{"compound": "clean α-Al₂O₃(0001) slab", "system": "Cl atom (bonded to W; Cl-W 2.27 Å) of intact adsorbed WOCl4, surface concentration Γ = 0.73 nm⁻²", "method": "r²SCAN ΔSCF on r²SCAN+rVV10 geometries", "remark": "not checked against measurements; partly dissociated, with a bond stretched by over 18%; at best metastable, as a reacted form is lower; a bond of the surface opens", "initial-state component of the Cl 2p3/2 binding energy shift with respect to Cl bound to W in gaseous WOCl₄ [eV]": -0.15}